Simulation summary

formula  space group  case  functional  result
Mn2IrRu2PtAl2  P-4m2  on the lattice of Mn2IrCo2PtAl2  r2SCAN  density of states within about 0.2 eV of the Fermi energy 0.574 states/eV per atom; spin polarization near the Fermi level 90.11 %; G_VRH 137.0 GPa; E_VRH 352.4 GPa; elastic stiffness coefficient c11 483.4 GPa; elastic stiffness coefficient c12 130.4 GPa
tetragonal Au₂CuIn intermetallic  I4̄m2  -  HSE06  density of states within about 0.2 eV of the Fermi energy 0.245 states/eV per atom; mean Fermi velocity ⟨v_F⟩ 12.30 10⁵ m/s